Calculated properties

- orthorhombic yttrium scandium gallium nitride YScGaN₃ (space group Imm2): GGA-PBE (remark: doubtful: it includes the strain energy of another functional's geometry) ΔE_f -1.15 eV per atom
- tetragonal B₂NP (space group P4̄m2): r2SCAN meta-GGA lowest zone-centre optic mode frequency (negative when imaginary) 427.2 cm-1